{"formula": "cadmium orthovanadate", "sg": "Pmc2₁", "xc": "HSE", "calculated band gap [eV]": 4.28}